Calculated properties

Task: estimate the derived from Berry phases for the Born charges (r2SCAN) result for ZrVO4 (space group P2/c).
Answer: largest principal Born effective charge of Zr 6.17 e

Task: estimate the r2SCAN result for Ag4Ga (space group I4/m).
Answer: ΔHf 0.01 eV atom⁻¹

Q: What does Boltzmann equation in r2SCAN, with Ge's mass set to 28.1 give for orthorhombic MgGeN2 (space group Pna21) (temperature: 300, grain: 20, mass of: Ge, mass: 28.1)?
A: The κl,avg (T = 300 K, grain size 20 nm, BTE/r2SCAN, mass of one species altered) is 13.56 W/(m·K).

Task: estimate the r2SCAN result for HfZn2Al (space group P4/mmm).
Answer: ΔHf -0.36 eV atom⁻¹

Q: What does Boltzmann equation in the hybrid HSE06 give for AlGeO3 (space group P-31m)?
A: The anisotropy factor κ_lat(max)/κ_lat(min) at T = 300 K from the BTE with the HSE06 hybrid functional is 1.50, the κL along the lowest-κL direction (HSE06, 300 K) is 33.78 W/(m·K), the mean ratio of phonon linewidth to phonon frequency at 300 K from the Boltzmann equation with HSE06 force constants is 0.60 % and the average κL at 300 K (HSE06, BTE) is 44.95 W/(m·K).

Q: What does Boltzmann equation in PET-MAD, on a structure that the potential relaxed and DFT didn't give for scheelite-type CaMoO4 (temperature: 300)?
A: The direction-averaged lattice thermal conductivity at 300 K from the phonon BTE with a machine-learning interatomic potential is 3.46 W/(m·K), the maximum directional lattice thermal conductivity κ_lat at T = 300 K (BTE with MLIP force constants) is 3.62 W/(m·K), the smallest principal value of the MLIP-based BTE lattice thermal conductivity tensor at 300 K is 3.12 W/(m·K), the highest-to-lowest directional ratio of lattice thermal conductivity κl at 300 K obtained by solving the BTE with a machine learning potential (MLP) is 1.16, the isotropic average of κl at 300 K in the absence of isotopic disorder (MLFF-based Boltzmann transport calculation) is 3.50 W/(m·K) and the avg. phonon linewidth/frequency (300 K, BTE, ML potential) is 2.48 %.
As measured, it has a thermal conductivity of 0.04 W/(cm K) (scheelite, single crystal).

Task: estimate the Boltzmann equation in r2SCAN+rVV10 result for CdZnSeS (space group R3m).
Answer: wave-like tunneling fraction of the lattice thermal conductivity at 300 K from the Boltzmann transport equation with r2SCAN 1.69 %, max-to-min anisotropy ratio of the phonon thermal conductivity at 300 K from r²SCAN BTE calculations 1.09, worst-direction phonon thermal conductivity kph at 300 K (Boltzmann transport, r2SCAN) 5.13 W/(m·K), mean fractional phonon linewidth at T = 300 K from r²SCAN Boltzmann transport calculations 3.11 % and direction-averaged lattice thermal conductivity κL at 300 K from dispersion-corrected r2SCAN 5.28 W/(m·K)

Q: What does r2SCAN+rVV10 give for AgC2O2 (space group P21/c)?
A: The maximum M2 (longitudinal acoustic mode) is 44.90 10⁻¹⁵ s³/kg, the maximum Brillouin figure of merit n⁷p²/(ρv) is 1375.8 10⁻⁹ m² s/kg, the pressure derivative of the average refractive index (dn/dP) is 19.90 10⁻³ per GPa and the highest photoelastic stress coefficient is 57.71 per TPa.

Task: estimate the r2SCAN result for MgPd6Ga (space group Cmmm).
Answer: D_calc 10.16 g/cm3, signed distance to the hull of all other phases (positive above) 29 meV/atom, E_coh 4.11 eV atom⁻¹ and electronic density of states at the Fermi level N(EF) 0.56 per eV per atom

Q: What does r2SCAN give for Sc2SiO5 (space group C2/c) (temperature: 300)?
A: The lattice contribution to the c-axis thermal conductivity at 300 K from Boltzmann transport theory at the r2SCAN level is 12.19 W/(m·K).
In the lab, Sc2SiO5 (monoclinic C2/c) shows a thermal conductivity of 7.5 W/(m K) (single crystal, 303 K, undoped).

Q: What does r2SCAN+rVV10 give for ordered ZnTe0.2Se0.8 (space group I-4m2)?
A: The D_calc is 5.44 g/cm3, the signed distance to the hull of all other phases (positive above) is 14 meV/atom and the E_coh is 2.93 eV atom⁻¹.

Q: What does r2SCAN give for Nb2CoGa3 (space group P63/mmc)?
A: The net spin moment is 0.00 μ_B/atom.

Q: What does ensemble Monte Carlo (on r2SCAN's valleys corrected by HSE06) give for Cu2ZnSnS4 (space group I-42m)?
A: The relative decrease in electron velocity between the peak-velocity field and twice that field is 20 %, the maximum electron drift velocity is 1.47 10⁷ cm/s, the applied field needed to bring electrons to 90% of their highest drift velocity is 17 kV/cm, the electron mobility parallel to the electric field (Monte Carlo) is 1400 cm2/V·s, the electric field at peak electron drift velocity is 25 kV/cm and the ensemble-averaged electron energy at a field strength of 100 kV/cm is 0.424 eV.

Task: estimate the first-order quasi-harmonic phonons in HSE06 (with r2SCAN's k-mesh correction) result for La3YO6 (space group R-3).
Answer: quasi-harmonic atomic volume at 300 K (HSE06) 17.54 Å3/atom and HSE06 share of the thermal expansion from γ > 0 modes offset by γ < 0 modes at 300 K 2 %

Q: What does r2SCAN give for the (10-10) face of Sc6CoSb2 (space group P-62m)?
A: The workfunction is 3.34 eV.

Q: What does HSE06 give for Ba3(AsO4)2 (space group R-3m)?
A: The theoretical minimum direct band gap is 6.49 eV.

Task: estimate the r2SCAN result for GdBiO3 (space group R-3).
Answer: net spin moment 0.00 μ_B/atom

Q: What does r2SCAN give for CaCu5-type LaNi5?
A: The ratio of the two largest principal plasma energies (smaller/larger) is 0.82, the total solar absorptance of a smooth, flat surface is 37 %, the visible light transmittance of a film 10 nm thick is 20 %, the Q_LSP (−ε′/ε″) at 633 nm is 0.28, the R at 633 nm is 64 % and the reflectance difference between polarizations at 633 nm is 4 points.

Q: What does r2SCAN give for the (12-31) surface of Sr2Rh12As7 (space group P-6)?
A: The E_surf is 1.21 J/m².

Q: What does r2SCAN give for HoPt2Si (space group Pnma)?
A: The ΔHf is -1.27 eV atom⁻¹.

Task: estimate the r2SCAN result for the (111) face of fcc Sm.
Answer: workfunction 3.22 eV
In the lab, Sm (rhombohedral, R-3m) shows a work function of 2.7 eV.

Task: estimate the r2SCAN result for Ga2Ge2O7 (space group P21/c).
Answer: ΔHf -1.86 eV atom⁻¹

Task: estimate the r2SCAN+rVV10 result for Ga5P3Se3 (space group Pmm2).
Answer: D_calc 4.64 g/cm3, signed distance to the hull of all other phases (positive above) 5 meV/atom and E_coh 3.67 eV atom⁻¹

Task: estimate the r2SCAN+rVV10 result for La2AlTe (space group Cmcm) (remark: the magnetic order is undecided).
Answer: largest atomic magnetic moment 0.06 Bohr magnetons, magnetic polarization J 0.02 T and magnitude of the spin polarization at the Fermi level 13 %